Computed values

formula & symmetry & theory & valence-band hole effective mass within the ab plane [mₑ] & c-axis hole effective mass [mₑ] \\
\hline
SrMg$_{3}$GeN$_{4}$ & I4$_{1}$/a & r²SCAN & 2.7 & 2.9 \\